Computed values

Rh at the Σ5 (310)/[001] symmetric tilt GB in body-centred cubic Mo, Mo substitutional site, 1.2 Å off the boundary plane, 1 solute/0.78 nm² by DFT-r2SCAN (remark: this method missed its lab check) -> segregation energy from a substitutional site in bulk Mo (negative if bound) -0.86 eV